1. Sr-Zn-Ga compound SrZn2Ga3 (P6/mmm): r²SCAN mean Bader charge on strontium atoms 1.35 e, mean Bader charge on zinc atoms -0.13 e, mean Bader charge on gallium atoms -0.37 e
2. ordered LaFeGe0.5Si0.5 (P4mm): HSE06 theoretical VBM–CBM gap 0.00 eV